{"formula": "cubic AlMnCrTi", "sg": "F-43m, #216", "xc": "r2SCAN", "electrons per atom (filled shells, Ti 3d)": 3.0, "band centre from the Fermi level (filled shells, Ti 3d) [eV]": -1.58, "electrons per atom (filled shells, Cr 3d)": 5.1, "band centre from the Fermi level (filled shells, Cr 3d) [eV]": -2.02, "electrons per atom (filled shells, Mn 3d)": 5.9, "band centre from the Fermi level (filled shells, Mn 3d) [eV]": -1.85}
{"formula": "LaWMoSi2C", "sg": "Pmmm", "xc": "r2SCAN", "electrons per atom (filled shells, La 5d)": 2.2, "band centre from the Fermi level (filled shells, La 5d) [eV]": -3.40, "electrons per atom (filled shells, La 4f)": 0.2, "band centre from the Fermi level (filled shells, La 4f) [eV]": -1.73, "electrons per atom (filled shells, W 5d)": 5.0, "band centre from the Fermi level (filled shells, W 5d) [eV]": -3.21}